First-principles data

Formula & Case & Method & Result \\
\hline
gaseous CH2FCHF2⁺ & doublet, cation of: 1,1,2-trifluoroethane & ωB97X-D3(BJ) & shortest C–F bond 1.283 Å; longest C–F bond length 1.291 Å; shortest C–H bond 1.092 Å; longest C–H bond length 1.097 Å; C–C separation 1.980 Å \\
gaseous C2F3 & name: trifluorovinyl radical & ωB97X-D3(BJ) & shortest C–F bond 1.304 Å; longest C–F bond length 1.325 Å; C–C separation 1.312 Å \\
gaseous CF3CH=CHCF3⁻ & doublet, anion of: (E)-1,1,1,4,4,4-hexafluoro-2-butene & ωB97X-D3(BJ) & shortest C–F bond 1.371 Å; longest C–F bond length 1.409 Å; shortest C–C bond length 1.415 Å; d_max(C–C bond) 1.443 Å; bond length between C and H 1.083 Å \\
gaseous CF3CHF & name: 1,2,2,2-tetrafluoroethyl radical & ωB97X-D3(BJ) & shortest C–F bond 1.326 Å; longest C–F bond length 1.350 Å; C–C separation 1.492 Å; bond length between C and H 1.083 Å \\